DFT results

monoclinic vanadium tin selenide (VSnSe4) (space group P2/m, no. 10); rVV10; magnetic moment per atom 0.0 μB/atom